Calculated properties

According to HLE16, a slab model of the (110) surface of SrSiAs₂ (roughly 10 angstroms thick, using the ordered phase's crystallographic axes, outermost arsenic atoms replaced by phosphorus) has a calculated minimum direct energy gap of 1.666 eV.